Simulation summary

We ran DFT-PBEsol on Pt2Te3 (#166) (r2SCAN-relaxed structure) (remark: without dispersion, so weakly bound layers or chains may lie too far apart) and found that its mean Fermi velocity is 6.10 ×10⁵ m/s.
When adsorbed AlClI3 on the Al-terminated γ-TiAl(110) surface is calculated with rev-vdW-DF2 (remark: a bond is so stretched that an adsorbate may be little more than its pieces), the net Bader charge on the adsorbate is -2.14 e, the work function change on adsorption (one adsorbate per 1.37 nm²) is 0.07 eV and the highest harmonic wavenumber of the adsorbate is 316 cm-1.
When the gas-phase DEA channel SbH2(SiH3) + e⁻ → SbH2⁻ + SiH3 is calculated with PBE0-D3(BJ)//ωB97X-D3(BJ) (remark: not checked against measurements), the thermochemical threshold energy at 0 K is 1.14 eV.
When the gas-phase dissociation Ru(Me-amd)2(CO) → Ru(Me-amd)2 + CO (Me-amd: N,N'-dimethylacetamidinato) is calculated with B2GP-PLYP-D3(BJ)//ωB97X-D3(BJ) (remark: not checked against measurements), the bond dissociation energy at 0 K is 1.97 eV.
We ran r2SCAN ΔSCF on r2SCAN+rVV10 geometries on a B atom (bonded to 3 F, and to O of the surface) of intact adsorbed BF3 on amorphous Al2O3 bearing 7.2 OH groups per square nanometer (surface coverage 0.90 nm⁻²) (remark: its lab check passed, but had no case like this; one small patch, and a learned potential made the glass; the surface is metastable, as it has a lower form; a bond of the surface opens) and found that its core-level B 1s binding energy (from the vacuum level of the adsorbate-free surface, calibrated to one measured line) is 199.69 eV.
We ran CCSD(T)//PBE0-D3(BJ) on the gas-phase reaction [Zr(SiH3)4]2 → 2 Zr(SiH3)4 (remark: not checked against measurements; a species has a lower, rearranged form) and found that its dissociation enthalpy at 298 K is 460.2 kJ/mol.
We ran ωB97M-V//ωB97X-D3(BJ) on bond cleavage in gaseous B(CF3)Cl2⁻ yielding B(CF3)Cl⁻ and a neutral Cl atom (remark: not checked against measurements; a ground state's spin is unsure) and found that its dissociation energy at 0 K is 4.71 eV.
When a C atom (in a molecule with no bond to the surface; bonded to H, 2 C and Co; one of 5 alike) of intact adsorbed CoCp(CO)2 on amorphous SiO2 bearing 4.1 OH groups per square nanometer (surface coverage 0.69 nm⁻²) is calculated with r2SCAN ΔSCF on r2SCAN+rVV10 geometries (remark: its lab check passed, but had no case like this; one small patch, and a learned potential made the glass; the surface is metastable, as it has a lower form), the core-level C 1s binding energy (from the vacuum level of the adsorbate-free surface, calibrated to one measured line) is 290.30 eV.
When the gas-phase reaction InMeF2 → InMeF + F is calculated with ωB97M-V//PBE0-D3(BJ) (remark: not checked against measurements), the bond dissociation enthalpy at 298 K is 467.8 kJ/mol, the Gibbs energy of reaction at 298 K and 1 bar is 423 kJ/mol, the Gibbs energy of reaction at 500 K and 1 bar is 392 kJ/mol and the Gibbs energy of reaction at 700 K and 1 bar is 361 kJ/mol.
We ran DD-PBE0 on N on O's site in amorphous In-Ga-Zn oxide (In:Ga:Zn = 1:3:2) (at an O site originally bonded to Ga at 1.86 Å, Ga at 1.87 Å, Ga at 2.19 Å, In at 2.30 Å) (remark: a learned potential made the glass; not checked against measurements, and a related check on crystals missed; a single hole may be bound too weakly; one site in one model; includes a lasting rearrangement of the glass) and found that its effective correlation energy U is -0.66 eV.
We ran transition-state theory on r2SCAN+rVV10 on (cyclopentadienyl)tris(dimethylamido)hafnium adsorbed on a full inhibitor layer of HCOOH (bound by HCOOH → CHO2* + ½ H2; 7.4 per nm²) on bare W(110) slab (1.48 nm² periodic slab, gas held at 10 Pa) (remark: not checked against measurements; with estimated vibrations) and found that its log10 of the equilibrium fractional coverage by the intact molecule, ignoring reactions (250 °C) is -10.2.
We ran DFT (LDA) on cobalt-doped HfO2 in the polar Pca2_1 phase, Co on 3.12% of cation sites with compensating V_O on 1.56% of O sites (zero stress, single Hf31CoO63 SQS, single domain, axis 1 ∥ long axis, axis 3 ∥ P (fluorite reference)) (remark: not checked against measurements; the gap is narrow, which makes responses unsure) and found that its piezoelectric constant d33 is -2.4 pm/V, its piezoelectric constant d31 is -1.5 pm/V, its piezoelectric constant d32 is -2.2 pm/V, its piezoelectric constant d15 is -1.9 pm/V, its piezoelectric constant d24 is 7.6 pm/V and its piezoelectric constant d33,f of a clamped film (along c) is -3.62 pm/V.
When CH3CH(CH3)OH* dissociation to CH3C(CH3)OH* and H* on the Ru(0001) surface with 1.9 preadsorbed EtCp ligands per nm² (cell cross-section 1.59 nm^2) is calculated with harmonic transition-state theory on r2SCAN+rVV10//rev-vdW-DF2 (remark: the same calculation in rev-vdW-DF2 missed its lab check on clean surfaces' barriers; any barrier to entering the layer is left out; may be too fast, as any rise to the separated fragments isn't counted), the log10 of the reaction probability per collision from the gas (300 °C, if the layer doesn't block it) is -4.7.
When the reaction Si-O + HF → Si-F + H-O of one molecule with one Si-O bond in non-crystalline Si4O5N2 (molecule in place ahead of cleavage of one typical 1.61 Å bond, between the attacked Si center with 2 O and 2 N ligands and a leaving O shared by 2 Si at an angle of 167 degrees) is calculated with r2SCAN+rVV10 (remark: a learned potential made the glass), the Bader charge of the attacked Si is 3.19 e, the Bader charge of the leaving O is -1.66 e, the Bader charge of the molecule's F is -0.80 e and the Bader charge of the transferred H is 0.76 e.
We ran harmonic transition-state theory on optB88-vdW//rev-vdW-DF2 on CH3N(a) → CH2N(a) + H(a) on the Cu(111) facet (remark: the same calculation in rev-vdW-DF2 missed its lab check on barriers) and found that its log10 of the forward rate constant in s⁻¹ (200 °C) is 2.0, its log10 of the forward rate constant in s⁻¹ (300 °C) is 3.9, its log10 of the forward rate constant in s⁻¹ (400 °C) is 5.2 and its log10 of the backward rate constant in s⁻¹ (300 °C, per site at unit coverages) is 5.4.
When the gas-phase dissociative ionization e⁻ + TeHPh → TeH + Ph⁺ + 2 e⁻ is calculated with CCSD(T)//ωB97X-D3(BJ) (remark: not checked against measurements), the thermochemical threshold energy at 0 K is 10.92 eV.
When the reaction Al-O + NH3 → Al-NH2 + H-O of one molecule with one Al-O bond in amorphous HfAl2O5 (at one 1.83 Å bond picked for a low transition state and for a low product, with the attacked Al bonded to 4 O, and the leaving O to 2 Al and 1 Hf at angles of 109° and 132° to the bond) is calculated with rev-vdW-DF2 on r2SCAN+rVV10 geometries (remark: the same calculation in r2SCAN+rVV10 missed its lab check on reaction energies; a learned potential made the glass; other bonds change too; the search is unsure in glasses with a metal), the reaction energy (from the free gas and the empty glass, negative if favourable) is 0.16 eV.
We ran ωB97M-V//r2SCAN+rVV10 on the reaction Zr* + 4 F* + 2 CO(g) → Zr vacancy + ZrF4(CO)2(g) at a top Zr atom (originally bonded to 6 F) on β-ZrF4(-111) slab (1.80 nm^2 surface supercell) (remark: not checked against measurements) and found that its overall reaction energy per atom removed is 2.20 eV.
We ran DD-PBE0 on r2SCAN geometries on Co interstitial in a-Si3N4 (net charge -1, Fermi energy at midgap, cell average over ground-state sites) (remark: not checked against measurements; a learned potential made the glass; the guest binds to a flaw of the glass in some cells; this method may prefer other sites) and found that its solution energy (against a free Co atom) is -1.96 eV.
When LiTaO3 (#161) (structure type LiNbO3, compressive load ∥ [2-1-10], other σij = 0) is calculated with DFT-PBEsol, the true compressive stress (at 12% compressive strain) is 21.7 GPa, the true compressive stress (at 14% compressive strain) is 23.7 GPa, the true compressive stress (at 16% compressive strain) is 24.1 GPa, the true compressive stress (at 17% compressive strain) is 23.6 GPa and the true compressive stress (at 18% compressive strain) is 21.6 GPa.
When HF-induced splitting of InCl2(H2O)-AsH2 (InAs model cluster) at its In–As bond under aqueous conditions (3 additional explicit water molecules, 1 M etchant, pathway in which the metal first binds the incoming group) is calculated with ωB97M-V/SMD//B3LYP-D4 (remark: this method missed its lab check; includes the metal's uptake of water; the metal may hold too few waters), the Gibbs energy of the reactant complex relative to the separated reactants (25 °C) is 14.4 kJ/mol, the Gibbs energy of the first transition state relative to the separated reactants (In-F forms and H transfer, 25 °C) is 30.0 kJ/mol, the Gibbs energy of the first intermediate relative to the separated reactants (with the bond whole and a new group other than water on the metal, 25 °C) is 16.6 kJ/mol, the Gibbs energy of the second transition state relative to the separated reactants (H transfer, 25 °C) is 69.1 kJ/mol, the Gibbs energy of the second intermediate relative to the separated reactants (with the bond whole and a new group other than water on the metal, 25 °C) is 16.0 kJ/mol and the Gibbs energy of the product complex relative to the separated reactants (25 °C) is 19.0 kJ/mol.
We ran HSE06 on r2SCAN geometries on an In atom (bonded to 5 O; 2.51 Å from the defect) at an O vacancy holding two H (charge +2; as one H on metal and a hydroxyl; the missing O was bonded to 2 In and 2 Zn; nearest metals In at 2.2 Å, In at 2.6 Å, Zn at 2.7 Å, Zn at 3.0 Å and In at 3.8 Å) in amorphous In-Ga-Zn oxide (In:Ga:Zn = 2:1:2) (remark: such values missed their lab check, which had only other elements; a learned potential made the glass; the structure isn't a minimum in HSE06) and found that its quadrupole coupling C_Q of ¹¹⁵In is 215 MHz.
When gaseous CH2FCN (name: fluoroacetonitrile) is calculated with binary-encounter-Bethe (BEB) theory on Hartree-Fock orbitals with an ωB97M-V threshold (remark: not checked against measurements; its ionization threshold is unsure), the total electron-impact ionization cross section at 15 eV is 0.239 Å², the total electron-impact ionization cross section at 20 eV is 1.14 Å², the total electron-impact ionization cross section at 30 eV is 3.05 Å², the total electron-impact ionization cross section at 50 eV is 5.05 Å², the total electron-impact ionization cross section at 70 eV is 5.77 Å² and the total electron-impact ionization cross section at 100 eV is 5.97 Å².
We ran rev-vdW-DF2 on the reaction ScBr* → Sc* + Br* on Al/Sc-terminated Al3Sc(111) precovered with 12.1 N per nm² (cell cross-section 1.16 nm^2) (remark: this method missed its lab check on clean surfaces' barriers; the surface itself rearranges; the layer rearranges into a higher form than its reference, and a lower one may exist; the layer has a lower arrangement that the search missed; the barrier may be too high, as the path starts above the reactants' lowest state; the saddle has no imaginary mode on a rigid slab; may include a further rebuilding of the surface) and found that its activation barrier from the adsorbed reactant is 0.92 eV.